Computed values

compound	case	functional	remark	result
reaction AlH2(dmap)* → AlH(dmap)* + H* on Al-terminated NiAl(100)	dmap: 1-dimethylamino-2-propoxide	harmonic transition-state theory on RPBE//rev-vdW-DF2	-	200 °C forward rate constant, log10(k/s⁻¹) 8.2; 300 °C forward rate constant, log10(k/s⁻¹) 9.2; 400 °C forward rate constant, log10(k/s⁻¹) 9.8; log10(k_rev/s⁻¹) at 300 °C, per site at unit coverages 9.0; log10 of the reactive sticking probability at 300 °C 0.0
acac loss from adsorbed SiCl2OC(CH3)(CHC(CH3)(O)), giving acac* + SiCl2*, on Co/Si-terminated CoSi2(110)	acac: acetylacetonate	harmonic transition-state theory on optB88-vdW//rev-vdW-DF2	the same calculation in rev-vdW-DF2 missed its lab check on barriers	200 °C forward rate constant, log10(k/s⁻¹) 8.0; 300 °C forward rate constant, log10(k/s⁻¹) 8.8; 400 °C forward rate constant, log10(k/s⁻¹) 9.4; log10(k_rev/s⁻¹) at 300 °C, per site at unit coverages 10.3
CH3NH(ads) → CH2NH(ads) + H(ads) on tetragonal MoSi2(110) (Mo/Si termination)	-	harmonic transition-state theory on rev-vdW-DF2	this method missed its lab check on barriers	200 °C forward rate constant, log10(k/s⁻¹) 4.3; 300 °C forward rate constant, log10(k/s⁻¹) 5.7; 400 °C forward rate constant, log10(k/s⁻¹) 6.7; log10(k_rev/s⁻¹) at 300 °C, per site at unit coverages 4.1
reaction Mo(CH2CHCH2)Cp(CO)2* → Mo(CH2CHCH2)(CO)2* + (Cp)* on Mo(321) precovered with 6.6 CO per nm²	A = 1.67 nm²	harmonic transition-state theory on optB88-vdW//rev-vdW-DF2	the same calculation in rev-vdW-DF2 missed its lab check on clean surfaces' barriers; an adsorbate's ring lies on the surface, and has nearly left its metal; the barrier may be far too high, as the path may not begin at the reactant's lowest pose; the path may rise further; only an estimate, as no saddle converged; may be too fast, as any rise to the separated fragments isn't counted	200 °C forward rate constant, log10(k/s⁻¹) -18.2; 300 °C forward rate constant, log10(k/s⁻¹) -12.5; 400 °C forward rate constant, log10(k/s⁻¹) -8.5
Ni(cyclo-CCHCHCHCH)(NO)* → Ni(NO)* + cyclo-CCHCHCHCH* on Ni(111)	-	harmonic transition-state theory on RPBE//rev-vdW-DF2	a ligand is bound by another atom than usual; an adsorbate's ring lies on the surface, and has nearly left its metal; close to its periodic image, so may depend on the cell's size	200 °C forward rate constant, log10(k/s⁻¹) 0.5; 300 °C forward rate constant, log10(k/s⁻¹) 2.6; 400 °C forward rate constant, log10(k/s⁻¹) 4.1
reaction Cu(CH3CH(CH2)CH3)* → Cu* + CH3CH(CH2)CH3* on Al/Cu-terminated η2-CuAl(001) (axes b < c < a)	-	harmonic transition-state theory on optB88-vdW//rev-vdW-DF2	the same calculation in rev-vdW-DF2 missed its lab check on barriers	200 °C forward rate constant, log10(k/s⁻¹) 5.7; 300 °C forward rate constant, log10(k/s⁻¹) 6.9; 400 °C forward rate constant, log10(k/s⁻¹) 7.7; log10(k_rev/s⁻¹) at 300 °C, per site at unit coverages 6.4
CH3CH(CH3)OH* → CH3CH(CH2)OH* + H* on Rh(111) already carrying 9.9 × 10¹⁴ F adatoms/cm²	A = 1.01 nm²	harmonic transition-state theory on RPBE//rev-vdW-DF2	may be too fast, as any rise to the separated fragments isn't counted	200 °C forward rate constant, log10(k/s⁻¹) 2.9; 300 °C forward rate constant, log10(k/s⁻¹) 4.6; 400 °C forward rate constant, log10(k/s⁻¹) 5.8
reaction Hf(CH3)(Cp)* → Hf(CH3)* + (Cp)* on Si-terminated HfSi(210) (axes b < c < a)	-	harmonic transition-state theory on rev-vdW-DF2	this method missed its lab check on barriers; the saddle has no imaginary mode on a rigid slab; the barrier may be too low, as DFT didn't follow the whole path; a much lower path may exist; DFT didn't follow the whole path	200 °C forward rate constant, log10(k/s⁻¹) -11.5; 300 °C forward rate constant, log10(k/s⁻¹) -7.3; 400 °C forward rate constant, log10(k/s⁻¹) -4.4; log10(k_rev/s⁻¹) at 300 °C, per site at unit coverages 5.2